Ba7Ir6O19 [No. 12]
functional: r2SCAN
electron mass (along b): 1.2 m_e
electron mass (along a): 6.9 m_e